First-principles data

At the r²SCAN level, ZrF4 (zirconium(IV) fluoride) in P2_1/c shows an energy of formation of -4.04 eV/atom. As measured, ZrF4 (C2/c) has a formation enthalpy of -1912.5 kJ/mol (298 K).
At the r²SCAN level, Pd4GeAs3 in Pm shows a net moment of 0.00 μB/atom.
According to r²SCAN, Cu2CdSnTeSe3 in Cm has an energy of formation of -0.40 eV/atom.
At the r²SCAN level, SrZn3Ga in I4mm shows a net moment of 0.00 μB/atom.